monoclinic hafnia, (N(O)–H(i)) defect complex, on the O site with 3 Hf neighbours at a mean 2.08 Å, net spin 1 μB at charge +3 and 0 μB at charge +2, in a metastable form at charge +3 by DD-r2SCAN (remark: it has rearranged away from the named sites; one charge is never the lowest (negative U); the pair isn't bound at some charges; such values missed their lab check) → emission width at 0 K (electron capture at charge +3) 0.63 eV
low quartz (silica), (As(Si)–Va(O)) defect complex, net spin 0 μB at charge +1 and 1 μB at charge 0, in a metastable form at charge +1 by HISS (remark: such values missed their lab check) → emission width at 0 K (electron capture at charge +1) 0.59 eV, emission width at 0 K (hole capture at charge 0) 0.59 eV
4H-silicon carbide, point defect Pt(Si), on the hexagonal site of Si, net spin 1 μB at charge +1 and 2 μB at charge 0 by DFT-r2SCAN (remark: the spin is unsure; such values missed their lab check) → emission width at 0 K (electron capture at charge +1) 0.32 eV, emission width at 0 K (hole capture at charge 0) 0.32 eV
silicon (Si), point defect N(i), net spin 1 μB at charge 0 and 0 μB at charge -1, in a metastable form at charge 0 by DD-r2SCAN (remark: such values missed their lab check) → emission width at 0 K (electron capture at charge 0) 0.11 eV, emission width at 0 K (hole capture at charge -1) 0.08 eV
wurtzite AlN (P63mc), Ru on Al's site, net spin 0 μB at charge +1 and 1 μB at charge 0 by DFT-r2SCAN (remark: such values missed their lab check) → emission width at 0 K (electron capture at charge +1) 0.53 eV, emission width at 0 K (hole capture at charge 0) 0.52 eV
sapphire (aluminum oxide), point defect Pd(Al), net spin 1 μB at charge -2 and 0 μB at charge -3 by HISS (remark: such values missed their lab check) → emission width at 0 K (hole capture at charge -3) 0.57 eV
zinc-blende Si0.5Ge0.5 (F-43m), point defect Rh(Si), an ordered alloy, net spin 0 μB at charge +1 and 1 μB at charge 0 by DFT-r2SCAN (remark: the same atoms are lower as another defect; such values missed their lab check) → emission width at 0 K (hole capture at charge 0) 0.09 eV
beta-Si3N4 (P63/m), vacancy of N, on the N site with 3 Si neighbours at a mean 1.73 Å, net spin 0 μB at charge +3 and 1 μB at charge +2 by DFT-HSE06 (remark: one charge is never the lowest (negative U); such values missed their lab check) → emission width at 0 K (electron capture at charge +3) 0.63 eV
gallium nitride (GaN), point defect Ir(Ga), net spin 2 μB at charge 0 and 3 μB at charge -1 by HISS (remark: such values missed their lab check) → emission width at 0 K (hole capture at charge -1) 0.41 eV
A-type lanthana, point defect Va(O), on the O site with 6 La neighbours at a mean 2.73 Å, net spin 0 μB at charge +2 and 1 μB at charge +1, in a metastable form at charge +2 by HISS (remark: such values missed their lab check) → emission width at 0 K (electron capture at charge +2) 0.45 eV
magnesium oxide (MgO), point defect P(O), net spin 1 μB at charge 0 and 0 μB at charge -1 by DFT-HSE06 (remark: such values missed their lab check) → emission width at 0 K (electron capture at charge 0) 0.65 eV
IGZO (InGaZnO4) (P2/m), point defect Se(O), with its cations ordered, on the O site with 2 Ga + 2 Zn neighbours at a mean 2.03 Å, net spin 1 μB at charge +1 and 0 μB at charge 0, in a metastable form at charge 0 by HISS (remark: one charge is never the lowest (negative U); such values missed their lab check) → emission width at 0 K (electron capture at charge +1) 0.45 eV, emission width at 0 K (hole capture at charge 0) 0.41 eV
baddeleyite (zirconium dioxide), point defect Re(Zr), net spin 0 μB at charge +3 and 1 μB at charge +2 by DD-r2SCAN (remark: the host also self-traps holes; such values missed their lab check) → emission width at 0 K (hole capture at charge +2) 0.51 eV
ordered Hf0.5Zr0.5O2 (Pc), point defect Va(Zr), net spin 1 μB at charge -3 and 0 μB at charge -4, in a metastable form at charge -4 by HISS (remark: one charge is never the lowest (negative U); such values missed their lab check) → emission width at 0 K (electron capture at charge -3) 0.62 eV
diamond-cubic Ge (Fd-3m), N on Ge's site next to Si on Ge's site, net spin 1 μB at charge 0 and 0 μB at charge -1 by HISS (remark: such values missed their lab check) → emission width at 0 K (electron capture at charge 0) 0.14 eV
beta-Ga2O3 (C2/m), W on Ga's site, on the Ga site with 6 O neighbours at a mean 2.00 Å, net spin 2 μB at charge +1 and 3 μB at charge 0 by DFT-r2SCAN (remark: one charge would lose its carrier to a band; the host also self-traps holes; such values missed their lab check) → emission width at 0 K (hole capture at charge 0) 0.52 eV